Computed values

Compound & Symmetry & System & Method & Result & experimental value \\
\hline
VW2Si6 & Immm & - & r²SCAN & lattice constant a 3.189 Å; lattice constant b 7.786 Å; lattice constant c 9.534 Å; density 8.238 g/cm³; mean distance to the nearest neighbour 2.563 Å; shortest distance from Si to its first shell of neighbours 2.538 Å & - \\
Co2IrNi3Ga2 & P-4m2 & (001) biaxial strain, ε = +1.5% & r²SCAN & lattice constant a 3.738 Å; lattice constant c 6.819 Å; density 10.90 g/cm³; mean distance to the nearest neighbour 2.508 Å; shortest distance from Co to its first shell of neighbours 2.505 Å; longest distance from Co to its first shell of neighbours 2.643 Å & - \\
CsTlTaCl6 & P3m1 & (0001) biaxial strain, ε = +3% & r²SCAN & lattice constant a 7.323 Å; lattice constant c 5.919 Å; density 4.415 g/cm³; mean distance to the nearest neighbour 2.640 Å; shortest distance from Tl to its first shell of neighbours 3.216 Å; longest distance from Tl to its first shell of neighbours 3.683 Å & - \\
C2H3AuClN & P2_1/m & at 1 gigapascals & r²SCAN+D3(BJ) & lattice constant a 3.781 Å; lattice constant b 6.013 Å; lattice constant c 9.041 Å; density 4.423 g/cm³; mean distance to the nearest neighbour 1.358 Å; shortest distance from Cl to its first shell of neighbours 2.282 Å & - \\
ordered Ti0.25Zr0.75Se1.5Te0.5 & P3m1 & at 4.5 gigapascals & r²SCAN+rVV10 & lattice constant a 3.698 Å; lattice constant c 23.91 Å; density 6.162 g/cm³; mean distance to the nearest neighbour 2.662 Å; mean distance from the Ti site to its 6 nearest neighbours 2.652 Å & - \\
CuHf & Pm-3m & - & PBEsol & lattice constant a 3.191 Å; density 12.37 g/cm³; mean distance to the nearest neighbour 2.764 Å & - \\
Pd4Ag & R-3m & - & r²SCAN & lattice constant a 2.782 Å; lattice constant c 34.43 Å; density 11.52 g/cm³; mean distance to the nearest neighbour 2.777 Å; shortest distance from Pd to its first shell of neighbours 2.776 Å; longest distance from Pd to its first shell of neighbours 2.839 Å & - \\
ordered BaZn3.5Cd0.5 & P-4m2 & +2% axial strain in the [110] direction & r²SCAN & lattice constant a 4.541 Å; lattice constant c 11.05 Å; density 6.162 g/cm³; mean distance to the nearest neighbour 2.814 Å; shortest distance from Ba to its first shell of neighbours 3.431 Å; longest distance from Ba to its first shell of neighbours 3.932 Å & - \\
Ga3Al2P4Sb & R3m & - & r²SCAN & lattice constant a 3.954 Å; lattice constant c 48.53 Å; density 3.857 g/cm³; mean distance to the nearest neighbour 2.385 Å & - \\
PtZn2Ge & P6_3/mmc & (0001) biaxial strain, ε = +1.5% & r²SCAN & lattice constant a 4.360 Å; lattice constant c 7.917 Å; density 10.15 g/cm³; mean distance to the nearest neighbour 2.559 Å; shortest distance from Zn to its first shell of neighbours 2.600 Å; longest distance from Zn to its first shell of neighbours 2.860 Å & - \\
rutile ruthenium dioxide & - & (110) biaxial strain, ε = +1% & r²SCAN & lattice constant a 4.495 Å; lattice constant c 3.144 Å; density 6.958 g/cm³; mean distance to the nearest neighbour 1.944 Å; shortest distance from Ru to its first shell of neighbours 1.932 Å; longest distance from Ru to its first shell of neighbours 2.005 Å & unstrained RuO2 (rutile, P42/mnm): a = 4.497, c = 3.105 Å, density = 6.97 g/cm³ \\
HfTa2S2Se4 & P3m1 & (0001) biaxial strain, ε = +4.5% & r²SCAN+D3(BJ) & lattice constant a 3.627 Å; lattice constant c 19.42 Å; density 6.911 g/cm³; mean distance to the nearest neighbour 2.624 Å; shortest distance from S to its first shell of neighbours 2.591 Å; longest distance from S to its first shell of neighbours 2.591 Å & - \\
AuSe2Br6 & P-1 & at 4 gigapascals & r²SCAN+D3(BJ) & lattice constant a 3.890 Å; lattice constant b 7.489 Å; lattice constant c 8.556 Å; density 5.906 g/cm³; mean distance to the nearest neighbour 2.401 Å; shortest distance from Br to its first shell of neighbours 2.324 Å & - \\
SrCa5Pt3Li3 & Cm & at 2 gigapascals & r²SCAN & lattice constant a 7.309 Å; lattice constant b 12.66 Å; lattice constant c 7.270 Å; density 4.687 g/cm³; mean distance to the nearest neighbour 2.726 Å; shortest distance from Li to its first shell of neighbours 2.415 Å & - \\
Y3CoZn2 & P4/mmm & at 2 GPa & PBEsol & lattice constant a 3.392 Å; lattice constant c 10.40 Å; density 6.335 g/cm³; mean distance to the nearest neighbour 2.929 Å; shortest distance from Co to its first shell of neighbours 2.873 Å; longest distance from Co to its first shell of neighbours 2.873 Å & - \\
ordered W0.25Mo0.75Se2 & P-6m2 & (0001) biaxial strain, ε = -3% & HSE06+D3 & lattice constant a 3.166 Å; lattice constant c 26.52 Å; density 7.960 g/cm³; mean distance to the nearest neighbour 2.490 Å; shortest distance from Mo to its first shell of neighbours 2.488 Å; longest distance from Mo to its first shell of neighbours 2.488 Å & - \\
WRu4NiAl2 & R-3m & +2.4% biaxial strain in the (10-10) plane & r²SCAN & lattice constant a 4.221 Å; lattice constant c 21.12 Å; density 10.50 g/cm³; mean distance to the nearest neighbour 2.560 Å; shortest distance from Ru to its first shell of neighbours 2.545 Å; longest distance from Ru to its first shell of neighbours 3.042 Å & - \\
Zn2SnGeS6 & R3 & - & r²SCAN+D3(BJ) & lattice constant a 6.232 Å; lattice constant c 17.84 Å; density 4.270 g/cm³; mean distance to the nearest neighbour 2.304 Å & - \\
VB3 & R-3m & - & r²SCAN & lattice constant a 2.936 Å; lattice constant c 24.98 Å; density 4.456 g/cm³; mean distance to the nearest neighbour 1.820 Å; shortest distance from B to its first shell of neighbours 1.695 Å; longest distance from B to its first shell of neighbours 2.145 Å & - \\
Cr3Fe & Cmcm & (001) biaxial strain, ε = -2.4% & r²SCAN & lattice constant a 5.490 Å; lattice constant b 7.834 Å; lattice constant c 4.077 Å; density 8.023 g/cm³; mean distance to the nearest neighbour 2.381 Å; shortest distance from Fe to its first shell of neighbours 2.378 Å & - \\
C4H10N2S4 & P2_1/c & - & r²SCAN+D3(BJ) & lattice constant a 4.069 Å; lattice constant b 9.300 Å; lattice constant c 12.94 Å; density 1.457 g/cm³; mean distance to the nearest neighbour 1.218 Å; β of the conventional cell 93.78 ° & - \\
ordered Mg0.2Cd0.8S0.6Te0.4 & R3m & +3% axial strain in the [0001] direction & HSE06 & lattice constant a 4.292 Å; lattice constant c 54.92 Å; density 4.693 g/cm³; mean distance to the nearest neighbour 2.631 Å; shortest distance from S to its first shell of neighbours 2.563 Å; longest distance from S to its first shell of neighbours 2.613 Å & - \\
CrRh3 & Pmmn & - & PBEsol & lattice constant a 4.198 Å; lattice constant b 5.322 Å; lattice constant c 4.629 Å; density 11.58 g/cm³; mean distance to the nearest neighbour 2.593 Å & - \\
SrRuO3 & I4/mcm & at 3 GPa & r²SCAN & lattice constant a 5.492 Å; lattice constant c 7.958 Å; density 6.550 g/cm³; mean distance to the nearest neighbour 2.091 Å; shortest distance from Sr to its first shell of neighbours 2.547 Å; longest distance from Sr to its first shell of neighbours 3.036 Å & SrRuO3 (orthorhombic perovskite, Pnma) at ambient pressure: density = 6518 kg/m³, or 6.518 g/cm³ \\